According to r2SCAN+rVV10, an Al atom (bonded to C, and to 3 Mo of the surface) of intact adsorbed AlHMe2 on bare Mo(110) slab (adsorbate coverage of 0.89 per nm²) (remark: partly dissociated, with a bond stretched by over 18%; at best metastable, as a reacted form is lower) has a d(Al–C) of 1.95 angstrom, a shortest Al(adsorbate)–Mo(surface) bond length of 2.66 angstrom, a max. Al-Mo bond length (adsorbate-substrate) of 2.77 angstrom and a height above the topmost non-hydrogen atom of the adsorbate-free surface of 2.1 angstrom.